DFT results

Task: estimate the rev-vdW-DF2 result for an ordered monolayer of the phosphonic acid C6H7O3P (R-PO(OH)2 → RPO3H* + ½ H2, R = phenyl) on pristine (110) face of RuAl (molecular coverage 3.99 nm⁻², 2 per periodic cell) (remark: this kind of calculation missed its lab check; r2SCAN+rVV10's magnetism here may be an artefact; such tilts were far too large).
Answer: avg. tail tilt vs. surface normal 27.5 deg